We ran r2SCAN with a full core hole on an O atom (neighbours Zn at 1.87 Å (which has 4 O), Zn at 1.93 Å (4 O), In at 2.07 Å (5 O)) in amorphous InGaZnO4 (cooled at 3 K/ps) (defect-free, quenched sample 1, 1 eV broadening, energy scale calibrated to ZnO's measured peak) (remark: not checked against measurements; a learned potential made the glass) and found that its X-ray absorption cross-section σ at O K-edge peak 1 of 3 is 0.76 Mb, its peak absorption cross section at the oxygen K edge (2nd peak out of 3) is 0.92 Mb and its O K-edge XANES peak cross-section (peak 3 of 3) is 0.83 Mb.